Calculations on the etch step (*NH)3SiF + HF(g) + H2O(g) → (*NH)2SiF2 + *NH2 + H2O(g) (HF breaking the Si-N back bond, with H2O as the proton's relay; NH in place of three of the site's O neighbours) on α-cristobalite SiO$_2$(101) with a single-silanol density of 4.9 × 10^14 cm⁻² (lateral cell area of 1.63 nm²) with ωB97M-V//r2SCAN+rVV10 (remark: r2SCAN+rVV10 missed its lab check on barriers; a lower path may exist) yield an energy barrier from the adsorbed state of 1.33 eV, an energy of the transition state relative to the isolated reactants of 0.14 eV and a barrier for the reverse step, starting from an intermediate of 1.20 eV.
With rev-vdW-DF2//r2SCAN+rVV10, we obtain for the etch step (*Si)3Si• + CF4(g) → (*Si)3SiF + CF3(g) (the dangling bond taking F from CF4) on (111) surface of silicon with every outermost atom terminated by a single hydrogen atom (periodic slab with a lateral area of 1.15 nm²) (remark: r2SCAN+rVV10 missed its lab check on barriers; semilocal DFT tends to lower or remove radicals' barriers) an activation energy E$_a$ with respect to the adsorbed reactant state of 1.03 eV, an E(TS) − E(separated reactants) of 0.90 eV, a transition-state energy relative to the adsorbed products of 1.32 eV and an effective barrier (largest energy rise from an earlier to a later state along the pathway, including desorption) of 1.03 eV.